Computed values

TaNi2Nd3O9 [P21/c] was studied in r2SCAN+U, where its shear elastic modulus equals 75 GPa and its elastic modulus equals 196 GPa.
Within r2SCAN+rVV10, AlSiS3 [P-31m] is found to have a shear elastic modulus of 23 GPa and an elastic modulus of 58 GPa.
Y2GeI2 [R-3m] was studied in r2SCAN+D4, where its shear elastic modulus equals 15 GPa and its elastic modulus equals 38 GPa.
Within r2SCAN+rVV10, MgScSb [P4/nmm] is found to have a shear elastic modulus of 34 GPa and an elastic modulus of 87 GPa.
AgCa2O3 [Immm] was studied in r2SCAN, where its shear elastic modulus equals 47 GPa and its elastic modulus equals 123 GPa.
Mo7Bi7O30 [R3] was studied in r2SCAN+U, where its shear elastic modulus equals 30 GPa and its elastic modulus equals 74 GPa.
Within r2SCAN, SrBaSi4 [P-3m1] is found to have a shear elastic modulus of 41 GPa and an elastic modulus of 98 GPa.
NiGeS [Pca21] was studied in r2SCAN+rVV10, where its shear elastic modulus equals 88 GPa and its elastic modulus equals 216 GPa.
PtNiS2 [Pmmm] was studied in r2SCAN, where its shear elastic modulus equals 32 GPa and its elastic modulus equals 88 GPa.
Within r2SCAN, Mo2Hf2C3 [C2/m] is found to have a shear elastic modulus of 129 GPa and an elastic modulus of 325 GPa.
Within r2SCAN, NiFe3BaP12 [R-3] is found to have a shear elastic modulus of 136 GPa and an elastic modulus of 313 GPa.
YHo5N4 [P-3m1] was studied in r2SCAN, where its shear elastic modulus equals 54 GPa and its elastic modulus equals 138 GPa.
Cu14BaO8 [P3121] was studied in r2SCAN+U, where its shear elastic modulus equals 6 GPa and its elastic modulus equals 18 GPa.
Nb16Ca12Ba3RbO48 [Pmmm] was studied in r2SCAN, where its shear elastic modulus equals 88 GPa and its elastic modulus equals 227 GPa.
HgCd4Te5 [R3m] was studied in r2SCAN+rVV10, where its shear elastic modulus equals 14 GPa and its elastic modulus equals 37 GPa.
Within r2SCAN, Cu2PdCo [P-6m2] is found to have a shear elastic modulus of 61 GPa and an elastic modulus of 165 GPa.
BiSbTe3 [P21/m] was studied in r2SCAN+rVV10, where its shear elastic modulus equals 19 GPa and its elastic modulus equals 46 GPa.
GaMgON [Pca21] was studied in r2SCAN, where its shear elastic modulus equals 74 GPa and its elastic modulus equals 191 GPa.
Within r2SCAN, Si5As6H2 [I-43m] is found to have a shear elastic modulus of 24 GPa and an elastic modulus of 60 GPa.
Within r2SCAN, ReRb3O5 [P21] is found to have a shear elastic modulus of 11 GPa and an elastic modulus of 29 GPa.
BiY2SbTe2 [P4/nmm] was studied in r2SCAN+rVV10, where its shear elastic modulus equals 37 GPa and its elastic modulus equals 93 GPa.
CaC [C2/c] was studied in r2SCAN, where its shear elastic modulus equals 14 GPa and its elastic modulus equals 38 GPa.
HgS [C2/c] was studied in r2SCAN+rVV10, where its shear elastic modulus equals 14 GPa and its elastic modulus equals 36 GPa.
HfGeTe [P4/nmm] was studied in r2SCAN+D4, where its shear elastic modulus equals 64 GPa and its elastic modulus equals 157 GPa.
Within r2SCAN+U, LaTiRuO6 [P6322] is found to have a shear elastic modulus of 48 GPa and an elastic modulus of 130 GPa.
VPbTl2O4 [P21/m] was studied in r2SCAN+U, where its shear elastic modulus equals 11 GPa and its elastic modulus equals 29 GPa.
TiZr5Hf6Ba12O36 [Pmmm] was studied in PBEsol, where its shear elastic modulus equals 103 GPa and its elastic modulus equals 256 GPa.
Zn2BeO3 [Cmc21] was studied in r2SCAN, where its shear elastic modulus equals 69 GPa and its elastic modulus equals 183 GPa.
Pt2CsAs3 [R-3m] was studied in r2SCAN, where its shear elastic modulus equals 8 GPa and its elastic modulus equals 23 GPa.
InWO4 [Cmmm] was studied in r2SCAN+U, where its shear elastic modulus equals 92 GPa and its elastic modulus equals 241 GPa.
Within r2SCAN, YSi8O [R-3m] is found to have a shear elastic modulus of 68 GPa and an elastic modulus of 167 GPa.
MoCoTe4 [P63/mmc] was studied in r2SCAN+rVV10, where its shear elastic modulus equals 26 GPa and its elastic modulus equals 65 GPa.